Computed values

Compound & System & Method & Remark & Vertical transition level for charge +2 to +1 above the VBM of 4H-SiC [eV] & E_rel (q: +2 → +1, after the vertical transition) [eV] & Vertical transition level for charge +1 to +2 above the VBM of 4H-SiC [eV] & E_rel (q: +1 → +2, after the vertical transition) [eV] & ΔQ between the relaxed geometries of charge states +2 and +1 [amu^½ Å] \\
\hline
Si vacancy near the SiO2/4H-SiC(1-100) interface & at a depth of 3.7 Å in the 4H-SiC from interface 1, site bound to 4 C & HSE06 & one site in one model; the defect moves or rebonds away from this site; this method missed its lab check & 1.57 & 0.37 & 0.81 & 0.38 & 0.9 \\